DFT results

| Crystal | Case | Method | Remark | Anion vertical electron detachment energy (VEDE) [eV] |
|---|---|---|---|---|
| gaseous SiF2Cl2 | name: dichlorodifluorosilane | r²SCAN-D4//ωB97X-D3(BJ) | not checked against measurements | 2.86 |